MoSSe [P-6m2, #187], neutral S vacancy, 24 atoms per supercell, pure elements as reference by SevenNet-0+D3(BJ) (machine-learned potential) -> E_f 3.39 eV
TiTaAl6 [P4/mmm, #123] by r2SCAN -> average DOS within approximately ±0.4 eV of the Fermi level 0.290 states/eV per atom
IrRh [Pmmm], (110) surface, 6.7 Å film by MS2 -> work function 5.26 eV
B27 TiSi (001) surface, 5.0 Å thick layer by LDA -> work function 4.51 eV